First-principles data

a single Ir adatom on Ir(111) with Ni in a quarter of its top layer by transition-state theory on RPBE with PBEsol's prefactor (remark: not checked against measurements; the added element's arrangement is assumed; the prefactor is assumed, and may be tenfold off) => atomic exchange rate per path, adatom with surface atom, at 25 °C 3.4e-11 s⁻¹, atomic exchange rate per path, adatom with surface atom, at 100 °C 1.4e-06 s⁻¹, atomic exchange rate per path, adatom with surface atom, at 250 °C 0.25 s⁻¹, atomic exchange rate per path, adatom with surface atom, at 400 °C 200 s⁻¹
individual W ad-atom on W(110) whose topmost layer has one in four atoms replaced by In by transition-state theory on RPBE with r2SCAN+rVV10's prefactor (remark: not checked against measurements; the adatom is metastable, as it's lower once it enters or rearranges the surface; the added element's arrangement is assumed; the prefactor is assumed, and may be tenfold off) => atomic exchange rate per path, adatom with surface atom, at 25 °C 7.9e-27 s⁻¹, atomic exchange rate per path, adatom with surface atom, at 100 °C 5.2e-19 s⁻¹, atomic exchange rate per path, adatom with surface atom, at 250 °C 4.2e-10 s⁻¹, atomic exchange rate per path, adatom with surface atom, at 400 °C 3.6e-05 s⁻¹
isolated Sb adatom on Cu(100) by transition-state theory on r2SCAN+rVV10 (remark: this method missed its lab check on barriers; the prefactor is assumed, and may be tenfold off) => atomic exchange rate per path, adatom with surface atom, at 25 °C 3.2e-05 s⁻¹, atomic exchange rate per path, adatom with surface atom, at 100 °C 0.081 s⁻¹, atomic exchange rate per path, adatom with surface atom, at 250 °C 600 s⁻¹, atomic exchange rate per path, adatom with surface atom, at 400 °C 84000 s⁻¹
single Ru adatom on Ge-substituted Mo(110) (Ge in 1/4 of the top layer) by transition-state theory on r2SCAN+rVV10 (remark: not checked against measurements; the added element's arrangement is assumed; the prefactor is assumed, and may be tenfold off) => atomic exchange rate per path, adatom with surface atom, at 25 °C 53000 s⁻¹, atomic exchange rate per path, adatom with surface atom, at 100 °C 1.7e+06 s⁻¹, atomic exchange rate per path, adatom with surface atom, at 250 °C 8.7e+07 s⁻¹, atomic exchange rate per path, adatom with surface atom, at 400 °C 7.8e+08 s⁻¹
individual Co ad-atom on Co(0001) whose topmost layer has one in four atoms replaced by Ag by transition-state theory on r2SCAN+rVV10 with RPBE's prefactor (remark: not checked against measurements; the added element's arrangement is assumed; the prefactor is assumed, and may be tenfold off) => atomic exchange rate per path, adatom with surface atom, at 25 °C 2.6e-10 s⁻¹, atomic exchange rate per path, adatom with surface atom, at 100 °C 7.9e-06 s⁻¹, atomic exchange rate per path, adatom with surface atom, at 250 °C 1.0 s⁻¹, atomic exchange rate per path, adatom with surface atom, at 400 °C 700 s⁻¹
single Mo adatom on Ni-substituted Ta(110) (Ni in 1/4 of the top layer) by transition-state theory on RPBE with PBEsol's prefactor (remark: not checked against measurements; the added element's arrangement is assumed; the prefactor is assumed, and may be tenfold off) => atomic exchange rate per path, adatom with surface atom, at 25 °C 1e+07 s⁻¹, atomic exchange rate per path, adatom with surface atom, at 100 °C 1.4e+08 s⁻¹, atomic exchange rate per path, adatom with surface atom, at 250 °C 2.7e+09 s⁻¹, atomic exchange rate per path, adatom with surface atom, at 400 °C 1.4e+10 s⁻¹
single Cu adatom on Pb-substituted Ru(0001) (Pb in 1/4 of the top layer) by transition-state theory on r2SCAN+rVV10 with PBEsol's prefactor (remark: not checked against measurements; the slab's magnetism may be an artefact; the added element's arrangement is assumed; the prefactor is assumed, and may be tenfold off) => atomic exchange rate per path, adatom with surface atom, at 25 °C 7.7e-08 s⁻¹, atomic exchange rate per path, adatom with surface atom, at 100 °C 0.00075 s⁻¹, atomic exchange rate per path, adatom with surface atom, at 250 °C 26 s⁻¹, atomic exchange rate per path, adatom with surface atom, at 400 °C 8700 s⁻¹